* triclinic AlAg$_2$AsS$_4$ in P1, (001) in-plane biaxial strain of +2.4%, no out-of-plane cell relaxation: HISS (remark: doubtful: the cells may differ in a second way, such as a distortion that only some of them made, so their differences needn't come from the stated change) calculated band gap 2.93 eV
* hexagonal GaNb$_2$ in P$\bar{6}$2m: HSE06 density of states within about 0.2 eV of the Fermi level 0.424 states/eV per atom
* rhombohedral HgMgS$_2$ in R$\bar{3}$m, (0001) in-plane biaxial strain of +1%, no out-of-plane cell relaxation: HSE06 calculated band gap 2.59 eV
* SrPdO3 in C2/m: PBEsol bulk modulus 88 GPa
* orthorhombic YMg$_5$ in Cmmm, under +2.4% shear between [001] and [100]: MEAM (force field) (remark: without LO-TO splitting) highest zone-center phonon 228 cm⁻¹
* tetragonal GeSi$_2$ in I$\bar{4}$m2, -1% (001) biaxial strain: Tersoff (force field) volume 20.6 Å³ per atom
* NbInSn in Cmcm: r2SCAN formation energy -0.02 eV per atom
* orthorhombic TaSn$_2$ScO$_6$ in Amm2: PET-OMAD-S (machine-learned potential) bulk modulus 113 GPa
* rhombohedral SnGaInSrO$_6$ in R3, lattice fixed to that of SrAlInSnO$_6$: SOGGA calculated smallest direct gap 1.980 eV
* Cd3Hg3Se5Te in P3m1: HISS calculated band gap 0.33 eV
* Y2Sc2AlN5 in R3m: PET-OMat-S (machine-learned potential) (remark: without LO-TO splitting) highest zone-center phonon 628 cm⁻¹
* trigonal Al$_3$As$_2$Sb in P3m1, +1% (0001) biaxial strain: PBEsol calculated band gap 0.61 eV
* tetragonal IrTi$_2$ in I4/mcm: PBEsol formation energy -0.55 eV per atom
* CoNiCuGa2 in P3m1: HSE06 density of states within about 0.2 eV of the Fermi level 0.403 states/eV per atom, shear modulus (Hill average) 50.31 GPa, Young's modulus (Hill average) 135.1 GPa, elastic constant C11 227.4 GPa, elastic constant C12 123.7 GPa, elastic constant C13 77.66 GPa
* tetragonal Ti$_2$As in P4/nmm, lattice fixed to that of Sc$_2$As: r2SCAN+rVV10 density of states within about 0.2 eV of the Fermi level 1.135 states/eV per atom
* rhombohedral Al$_5$P$_3$BiSb in R3m: SevenNet-0 (machine-learned potential) lowest optical phonon at the zone centre (negative if imaginary) 28.66 cm⁻¹